[r2SCAN+U] Ni2P5O15 (P2/c, No. 13): magnetisation = 0.22 T, spin polarisation at Fermi level = -100 %
[r2SCAN+rVV10] Bi2CuUS6 (R3): magnetisation = 0.047 T
[r2SCAN+rVV10] Na4MnSc3Te8 (R-3m, No. 166): magnetisation = 0.11 T, spin polarisation at Fermi level = 73 %
[r²SCAN] TaFeRh6 (P4/mmm, No. 123): magnetisation = 0.41 T, spin polarisation at Fermi level = 6 %
[r²SCAN] RbK2GdF6 (C2/m, No. 12): magnetisation = 0.40 T
[r²SCAN] Gd3CCl3 (I4132): magnetisation = 0.007 T, spin polarisation at Fermi level = 35 %
[r²SCAN] Mn2FeSi (F-43m, No. 216): magnetisation = 0.52 T, spin polarisation at Fermi level = 100 %
[r²SCAN] Fe3Ge (Pmmn): magnetisation = 1.85 T, spin polarisation at Fermi level = -24 % [lab value: Fe3Ge (Ni3Sn type, P63/mmc): saturation moment per atom = 1.43 μB]
[r²SCAN] MgNiRh2N (P4/mmm, No. 123): magnetisation = 0.057 T, spin polarisation at Fermi level = 16 %
[r2SCAN+U] RbK2CeBr6 (P21/c, No. 14): magnetisation = 0.030 T
[r²SCAN] La4AsN2 (Cmcm): magnetisation = 0.032 T, spin polarisation at Fermi level = -16 %
[r2SCAN+rVV10] FrMn5Te8 (C2/m, No. 12): magnetisation = 0.59 T, spin polarisation at Fermi level = 99 %
[r2SCAN+U+rVV10] Cs3Tl3CrBr8 (C2/m): magnetisation = 0.075 T
[r2SCAN+U+rVV10] KLiMnBr6 (P312): magnetisation = 0.13 T
[r2SCAN+U] Rb3Ni2PaO6 (C2/m, No. 12): magnetisation = 0.26 T
[r²SCAN] Y2Co3Ni (R-3m, No. 166): magnetisation = 0.39 T, spin polarisation at Fermi level = -26 %